Computed values

Crystal & Space group & System & lab value & Method & Remark & Result \\
\hline
trigonal Rb₂CuBiCl₆ (rubidium copper bismuth chloride) & P3̄m1 & - & - & DFT-PBEsol & - & average electron effective mass 0.62 m_0 \\
C11b niobium disilicide & - & +1% equibiaxial strain in (001) & - & DFT-r2SCAN & without LO-TO splitting & highest Γ-point phonon frequency 337 cm^-1 \\
hexagonal RbLiS (rubidium lithium sulfide) & P6₃/mmc & same cell size and shape as KLiS & - & DFT-PBEsol & - & elastic stiffness c33 55.20 GPa; elastic stiffness c44 28.69 GPa; Hill-averaged Poisson ratio 0.262; polycrystalline longitudinal sound velocity 4.886 km/s; polycrystalline transverse sound velocity 2.774 km/s; θ_D from the mean sound velocity 326.5 K \\
rhombohedral Ti₈C₅ (titanium carbide) & R3̄m & - & - & revPBE & - & heat of formation -0.78 eV/atom \\
tetragonal NaLiB₂O₄ & I4̄ & uniaxially strained by -1.2% along [110] & - & PBE+D3(BJ) & doubtful: the cell isn't fully relaxed & volume 7.9 A^3/atom \\
trigonal SrAs₂O₆ & P3̄1m & - & - & PBE0@PBE & - & calculated band gap 6.36 eV \\
trigonal Ga₅Sc₃N₈ (gallium scandium nitride) & P3m1 & - & - & DFT-PBE & - & harmonic mean of the directional hole effective masses 0.647 m_0; G_VRH 65.96 GPa; Young's modulus (Voigt–Reuss–Hill average) 172.9 GPa; elastic stiffness c11 260.7 GPa; elastic stiffness c12 103.5 GPa \\
monoclinic Sn₂GeSiO₈ & C2/m & - & - & DFT-PBEsol & - & heat of formation -1.95 eV/atom \\
zincblende germanium carbide & - & - & - & PBE+SOC & - & calculated band gap 1.62 eV \\
rhombohedral Al-Cu compound AlCu & R3̄m & +0.5% equibiaxial strain in (101̄0) & - & DFT (LDA) & - & DOS near E_F (about ±0.2 eV) 0.317 states/eV per atom \\
trigonal Re₄Se₅Te₃ & P3m1 & - & - & DFT (LDA) & - & net magnetic moment μ 0.00 μ_B/atom \\
trigonal Ge₅Si₃ & P3m1 & uniaxially strained by +3.6% along [11̄00] & - & GFN1-xTB (tight binding) & without LO-TO splitting & highest Γ-point phonon frequency 413 cm^-1 \\
chalcopyrite silver gallium sulfide & I4̄2d & - & - & DFT-PBEsol & - & wavenumber of the lowest-lying optical phonon at the Brillouin zone centre (negative if imaginary) 34.93 cm^-1 \\
rhombohedral Si₅C₄Ge & R3m & - & - & revTPSS & doubtful & DOS near E_F (about ±0.2 eV) 0.122 states/eV per atom \\
monoclinic ZrTa₂Mo₃C₆ (zirconium tantalum molybdenum carbide) & P2/m & +1.6% equibiaxial strain in (001) & - & DFT-PBEsol & - & DOS near E_F (about ±0.4 eV) 0.432 states/eV per atom; energy difference ΔE with respect to the unstrained lattice 9.810 meV atom⁻¹; avg. in-plane stress (+ = tension) 8.859 GPa \\
rhombohedral InAl₃O₆ (indium aluminum oxide) & R3 & - & - & HSE06@PBE & - & calculated band gap 5.17 eV \\
In3AlSb4 & Pmm2 & +0.75% biaxial strain in the (100) plane & - & SevenNet-0 (machine-learned potential) & - & volume 35.2 A^3/atom \\
rhombohedral Li₄Ni₃AlO₈ (lithium nickel aluminum oxide) & R3̄m & - & - & PBE+U & - & net magnetic moment μ 0.19 μ_B/atom \\
orthorhombic HfTi₃O₈ (hafnium titanium oxide) & Cmmm & +0.75% equibiaxial strain in (010) & - & DFT-PBEsol & - & harmonic mean of the directional hole effective masses 2.414 m_0; energy difference ΔE with respect to the unstrained lattice 2.121 meV atom⁻¹; avg. in-plane stress (+ = tension) 4.512 GPa \\
PbCdTe2 & Cm & - & - & HSE06@PBE & - & calculated direct gap E_g,dir 1.471 eV \\
orthorhombic copper gallium oxide & Cmc2₁ & pressure: 7.5 GPa & - & DFT (LDA) & doubtful & DOS near E_F (about ±0.2 eV) 0.119 states/eV per atom \\
orthorhombic CsTiOSe & Pmm2 & same cell size and shape as RbTiOSe & - & DFT (LDA) & - & net magnetic moment μ 0.21 μ_B/atom \\
trigonal ZrPbS₄ (zirconium lead sulfide) & P3m1 & - & - & DFT-PBE & - & average electron effective mass 0.57 m_0 \\
gallium nitride & - & - & shear modulus = 118 GPa, Young's modulus = 294 GPa, C11 = 390 GPa (wurtzite, single crystal, bulk), C12 = 145 GPa (wurtzite), C13 = 106 GPa (wurtzite, single crystal, bulk), C33 = 379 GPa (wurtzite) & MACE-MPA-0 (machine-learned potential) & - & G_VRH 102.0 GPa; Young's modulus (Voigt–Reuss–Hill average) 251.1 GPa; elastic stiffness c11 309.8 GPa; elastic stiffness c12 102.9 GPa; elastic stiffness c13 56.22 GPa; elastic stiffness c33 346.5 GPa \\
orthorhombic copper metasilicate & Pmn2₁ & - & - & SevenNet-l3i5 (machine-learned potential) & - & heat of formation -1.67 eV/atom \\
rhombohedral Co-Ni compound CoNi₃ & R3̄m & - & - & EAM (force field) & - & wavenumber of the lowest-lying optical phonon at the Brillouin zone centre (negative if imaginary) 46.77 cm^-1 \\
hexagonal La-Ni-Zn compound LaNiZn & P6̄2m & - & - & DFT-PBEsol & - & DOS near E_F (about ±0.2 eV) 0.717 states/eV per atom \\
monoclinic TaMnGe₄ (tantalum manganese germanide) & C2/m & uniaxially strained by +1.2% along [010] & - & PET-OMat-S (machine-learned potential) & - & energy difference ΔE with respect to the unstrained lattice 0.560 meV atom⁻¹; uniaxial stress σ (positive in tension) 1.102 GPa \\
Pt2GeSi & P21/m & +0.5% biaxial strain in the (001) plane & - & DFT-PBEsol & - & longest center-to-vertex distance in the Pt coordination polyhedron 3.068 Å; lattice strain perpendicular to the (001) planes -0.523 % \\
Ba4InNbO8 & C2/m & +3% biaxial strain in the (100) plane, other dimensions held & - & DFT-PBE & doubtful & harmonic mean of the directional hole effective masses 1.988 m_0 \\
Cu4Zn4AsP3 & P-43m & - & - & DFT-r2SCAN & - & heat of formation -0.11 eV/atom \\
cubic Mg-Ag-In compound MgAg₂In & Fm3̄m & - & - & DFT-PBE & - & wavenumber of the lowest-lying optical phonon at the Brillouin zone centre (negative if imaginary) 81.54 cm^-1 \\